DFT results

Calculations on Pd diffusion along the Σ7 (21-30)[0001] symmetric tilt grain boundary in hcp Ru with r²SCAN (remark: this method missed its lab check) yield a [0001] diffusion activation energy, migration plus any defect formation of 3.14 eV and a [4-510] diffusion activation energy, migration plus any defect formation of 3.89 eV.
With r²SCAN, we obtain for Mo diffusion in bulk Rh (remark: this method missed its lab check) an activation energy for diffusion (including any defect formation energy) of 3.93 eV.
Calculations on Ru migration in bulk fcc Cu with PBEsol (remark: the same calculation in r2SCAN missed its lab check) yield an activation energy for diffusion (including any defect formation energy) of 2.56 eV.